bare TiN(100) surface, reaction ZrCp(NMe2)3 → C11H22N3Zr* + H* (by C-H scission, with the H going to the surface's N; ZrCp(NMe2)3 = (cyclopentadienyl)tris(dimethylamido)zirconium), in-plane cell area 1.16 nm² | optB88-vdW//r2SCAN+rVV10 (remark: r2SCAN+rVV10 missed its lab check on barriers; crowded by its periodic images) | activation barrier (from the adsorbed state): 1.36 eV | transition-state energy (relative to the separated reactants): -0.89 eV
clean (0001) facet of Co, reaction Ru(acac)2(CO)2 → Ru(acac)2(CO)* + CO* (Ru(acac)2(CO)2 = bis(acetylacetonato)dicarbonylruthenium), in-plane cell area 1.47 nm² | rev-vdW-DF2//r2SCAN+rVV10 (remark: r2SCAN+rVV10 missed its lab check on barriers; crowded by its periodic images; the adsorbed molecule has a nearly broken bond) | activation barrier (from the adsorbed state): 0.68 eV
disordered RuO2 layer on Ru(0001), with 3.8 OH per nm² (a model of ruthenium's native oxide), carrying the product of O-H* + Ru(tmm)(CO)3 → O-Ru(CO)3(tmm·H)*, reaction Ru(CO)3(tmm·H)* + H2 → RuH(CO)3(tmm·H)* + H* (with that H on an atom that held the fragment), in-plane cell area 1.57 nm² | RPBE//r2SCAN+rVV10 (remark: not checked against measurements; its electronic state is in doubt; one patch of a glass that a learned potential made; the reference surface relaxed to a lower form) | activation barrier (from the adsorbed state): 1.59 eV | transition-state energy (relative to the separated reactants): 1.72 eV | reaction energy (from the separated reactants to the adsorbed products): 0.74 eV
hydroxylated monoclinic ZrO2(-111), with 4.5 bridging OH per nm², carrying the product of Ru(dmbd)(CO)3 → Ru(dmbd)(CO)2* + CO, reaction Ru(dmbd)(CO)2* + H2 → Ru(dmbd)(CO)(H2)* + CO, in-plane cell area 1.33 nm² | ωB97M-V//r2SCAN+rVV10 (remark: not checked against measurements) | activation barrier (from the adsorbed state): 1.80 eV | transition-state energy (relative to the separated reactants): 1.59 eV | reaction energy (from the separated reactants to the adsorbed products): 0.96 eV | reaction energy (from the separated reactants to the separated products): 0.99 eV | desorption energy of the gaseous product: 0.03 eV
2×1 reconstruction of Si(100) with one OH and one H coadsorbed on each dimer and OH at the same end of every dimer in a row, reaction O-[C3H9Si]* + MoCl5 → O-MoCl4* + [C3H9Si]Cl at a full inhibitor layer of (dimethylamino)trimethylsilane (bound by SiMe3(NMe2) + H* → SiC3H9* + C2H7N; 3.4 per nm²), less one molecule per cell,, in-plane cell area 1.18 nm² | rev-vdW-DF2//r2SCAN+rVV10 (remark: not checked against measurements; an electron may have moved between the precursor and the surface; an unconfirmed saddle; its electronic state is in doubt) | activation barrier (from the adsorbed state): 2.05 eV
β-Si3N4(0001) (surface coverage per nm²: 6.0 Cl, 6.0 NH), reaction N-H* + RuCp2 → N-Ru(C5H5)* + CpH (RuCp2 = bis(cyclopentadienyl)ruthenium), in-plane cell area 1.50 nm² | rev-vdW-DF2//r2SCAN+rVV10 (remark: r2SCAN+rVV10 missed its lab check on barriers; a higher saddle may lie on the way) | activation barrier (from the adsorbed state): 4.73 eV | transition-state energy (relative to the separated reactants): 4.33 eV
clean NiSi(010) (Pnma setting, b the shortest axis), reaction Hf(NEtMe)4 → C12H31HfN4* + H* (by C-H scission; Hf(NEtMe)4 = tetrakis(ethylmethylamido)hafnium), in-plane cell area 2.26 nm² | r2SCAN+rVV10 (remark: this method missed its lab check on barriers; the slab has a lower form) | activation barrier (from the adsorbed state): 1.08 eV | transition-state energy (relative to the separated reactants): -2.13 eV
clean (001) surface of C54-TiSi2, reaction Hf(NMe2)4 → Hf(NMe2)3* + NMe2* (Hf(NMe2)4 = tetrakis(dimethylamido)hafnium) at a full inhibitor layer of (dimethylamino)trimethylsilane (bound by SiMe3(NMe2) → SiC3H9* + C2H6N*; 1.3 per nm²), less one molecule per cell,, in-plane cell area 1.57 nm² | rev-vdW-DF2//r2SCAN+rVV10 (remark: not checked against measurements; the slab has a lower form) | activation barrier (from the adsorbed state): 0.46 eV
hydroxylated monoclinic HfO2(-111) slab with a terminal OH density of 2.3 nm⁻² and a bridging OH density of 2.3 nm⁻², reaction Mo(CO)6 → Mo(CO)5* + CO, in-plane cell area 1.31 nm² | optB88-vdW//r2SCAN+rVV10 (remark: r2SCAN+rVV10 missed its lab check on barriers) | activation barrier (from the adsorbed state): 1.26 eV | transition-state energy (relative to the separated reactants): 0.39 eV
H-terminated Si0.5Ge0.5(100)-(2×1) (one H per dimer atom), reaction Si-H* + SiH3Cl → Si-Cl* + SiH4, in-plane cell area 1.22 nm² | rev-vdW-DF2//r2SCAN+rVV10 (remark: r2SCAN+rVV10 missed its lab check on barriers; one random arrangement of the alloy) | activation barrier (from the adsorbed state): 1.56 eV | transition-state energy (relative to the separated reactants): 1.29 eV
a-Al2O3 with an OH site density of 7.2 sites/nm², reaction C4H11O3Si* + H2 → Si(nBu)(OH)3 + H* at a full inhibitor layer of butyltrihydroxysilane (bound by Si(nBu)(OH)3 + OH* → SiC4H11O3* + H2O; 3.6 per nm²), in-plane cell area 1.11 nm² | optB88-vdW//r2SCAN+rVV10 (remark: r2SCAN+rVV10 missed its lab check on layers' densities and losses; one patch of a glass that a learned potential made; the slab has a lower form) | activation barrier (from the adsorbed state): 2.28 eV | transition-state energy (relative to the separated reactants): 2.23 eV | reaction energy (from the separated reactants to the adsorbed products): 1.71 eV | reaction energy (from the separated reactants to the separated products): 3.19 eV | desorption energy of the gaseous product: 1.48 eV
clean (110) facet of Mo, reaction [C4H7O]* + MoF6 → F* + [C4H7O]MoF5* at a full inhibitor layer of butanal (bound by butanal → C4H7O* + ½ H2; 5.9 per nm²), less one molecule per cell,, in-plane cell area 1.54 nm² | r2SCAN+rVV10 (remark: not checked against measurements; from a constrained structure, not a true saddle; the adsorbed precursor is ionized, so this holds only at about one per cell) | activation barrier (from the adsorbed state): 0.48 eV
clean (110) facet of W, reaction C4H10N* + H2O → BuNH2 + OH* at a full inhibitor layer of butylamine (bound by BuNH2 → C4H10N* + ½ H2; 6.1 per nm²), in-plane cell area 1.48 nm² | RPBE//r2SCAN+rVV10 (remark: r2SCAN+rVV10 missed its lab check on layers' densities and losses) | activation barrier (from the adsorbed state): 1.22 eV | transition-state energy (relative to the separated reactants): 1.22 eV | reaction energy (from the separated reactants to the separated products): -1.36 eV
bare Ru(0001), reaction Ru(acac)3 → Ru(acac)2* + acac* (Ru(acac)3 = tris(acetylacetonato)ruthenium), 1.57 nm² cell | rev-vdW-DF2//r2SCAN+rVV10 (remark: r2SCAN+rVV10 missed its lab check on barriers; a higher saddle may lie on the way; crowded by its periodic images; the adsorbed molecule has a nearly broken bond) | activation barrier (from the adsorbed state): 0.90 eV
bare Ge(100) in the p(2×2) buckled-dimer reconstruction, reaction Si2H6 → SiH3* + SiH3*, in-plane cell area 1.28 nm² | r2SCAN+rVV10 (remark: this method missed its lab check on barriers; a higher saddle may lie on the way; a lower path may exist; an unconfirmed saddle) | activation barrier (from the adsorbed state): 0.79 eV | transition-state energy (relative to the separated reactants): 0.23 eV
amorphous WO3 with 4.1 OH per nm² (a model of tungsten's native oxide), carrying the product of O-H* + Ru(cymene)(chd) → O-Ru(chd)(cymene·H)*, reaction Ru(chd)(cymene·H)* + H2 → RuH(chd)* + cymene·H2 (with further changes of bonds), in-plane cell area 1.46 nm² | HSE06-D3(BJ)//r2SCAN+rVV10 (remark: not checked against measurements; a lower path may exist; one patch of a glass that a learned potential made) | activation barrier (from the adsorbed state): 1.04 eV | transition-state energy (relative to the separated reactants): 0.96 eV
clean (111) facet of Cu, reaction Co(iPr-amd)2 → C16H33CoN4* + H* (by C-H scission; Co(iPr-amd)2 = bis(N,N'-diisopropylacetamidinato)cobalt), in-plane cell area 1.48 nm² | RPBE//r2SCAN+rVV10 (remark: r2SCAN+rVV10 missed its lab check on barriers; a lower, reacted state exists; the adsorbed molecule has a nearly broken bond) | activation barrier (from the adsorbed state): 0.81 eV
bare TaN(100), cubic phase, distorted, reaction MoO2(acac)2 → C10H13MoO6* + H* (by C-H scission, with the H going to the surface's N; MoO2(acac)2 = bis(acetylacetonato)dioxomolybdenum), in-plane cell area 1.54 nm² | RPBE//r2SCAN+rVV10 (remark: r2SCAN+rVV10 missed its lab check on barriers; a structure isn't fully relaxed; crowded by its periodic images; its electronic state is in doubt; other bonds change too; the adsorbed molecule has a nearly broken bond; the ideal slab's distortion is peculiar to this cell) | activation barrier (from the adsorbed state): 1.23 eV
amorphous Si2N2O with 1.7 NH2, 3.4 OH and 3.4 NH per nm², reaction N-H* + Hf(MeCp)2Me(OMe) → N-Hf(MeCp)2Me* + MeOH (Hf(MeCp)2Me(OMe) = methoxo(methyl)bis(methylcyclopentadienyl)hafnium), 1.18 nm² cell | r2SCAN+rVV10 (remark: this method missed its lab check on barriers; its edge-sharing tetrahedra may be unusually reactive; one patch of a glass that a learned potential made; the slab has a lower form) | activation barrier (from the adsorbed state): 1.29 eV | transition-state energy (relative to the separated reactants): 0.15 eV
amorphous SiO2 with 4.1 OH per nm², reaction C4H11O2Si* + H2O → C4H12O3Si + H* at a full inhibitor layer of butyltrihydroxysilane (bound by Si(nBu)(OH)3 + H* → SiC4H11O2* + H2O; 2.8 per nm²), 1.45 nm² cell | optB88-vdW//r2SCAN+rVV10 (remark: r2SCAN+rVV10 missed its lab check on layers' densities and losses; one patch of a glass that a learned potential made; the slab has a lower form) | activation barrier (from the adsorbed state): 1.74 eV | transition-state energy (relative to the separated reactants): 0.85 eV | reaction energy (from the separated reactants to the adsorbed products): -0.15 eV | reaction energy (from the separated reactants to the separated products): 1.38 eV | desorption energy of the gaseous product: 1.53 eV
bare TiC(100) surface, reaction Hf(NMe2)4 → C8H23HfN4* + H* (by C-H scission; Hf(NMe2)4 = tetrakis(dimethylamido)hafnium) at a full inhibitor layer of butanethiol (bound by BuSH → C4H9S* + H*; 2.5 per nm²), less one molecule per cell,, in-plane cell area 1.21 nm² | r2SCAN+rVV10 (remark: not checked against measurements; crowded by its periodic images) | activation barrier (from the adsorbed state): 2.21 eV